| formula | symmetry | theory | remark | excess enthalpy over a mechanical mixture of P-1 Al2Si4O11 and P-1 Al2Sn4O11 [meV/atom] |
|---|---|---|---|---|
| Al2Sn2Si2O11 | #2 | rigid-ion Morse (force field) | doubtful: it includes the strain energy of another functional's geometry | 292.6 |